When Nb3S2 (Pnma) is calculated with r2SCAN+rVV10, the plasma frequency along the a axis is 1.85 eV, the b-axis plasma frequency is 3.62 eV, the plasma frequency along the c axis is 1.39 eV and the maximum plasma frequency over all directions is 3.62 eV.
We ran r2SCAN+rVV10 on orthorhombic BaHgIn (Imm2, No. 44) and found that its plasma frequency along the a axis is 2.72 eV, its b-axis plasma frequency is 2.36 eV, its plasma frequency along the c axis is 2.59 eV and its maximum plasma frequency over all directions is 2.72 eV.